Within ωB97X-D3(BJ), the transition state for the gas-phase ligand-exchange reaction InCl3 + GeH4 → InHCl2 + GeH3Cl (singlet PES) is found to have a breaking indium–chlorine bond distance of 2.45 angstrom, an In-Cl Mayer bond order (breaking bond) of 0.57, a breaking germanium–hydrogen bond distance of 1.88 angstrom, a Ge-H Mayer bond order (breaking bond) of 0.38, an incipient In–H bond distance of 1.81 angstrom and a Mayer bond order of the developing indium–hydrogen bond of 0.53.